DFT results

When CuNb₄S₈ in P6₃/mmc is calculated with r2SCAN, the theoretical band gap is 0.0 eV.

We ran HSE06 on YAg6O8Cl in Fm-3m and found that its theoretical band gap is 0.0 eV.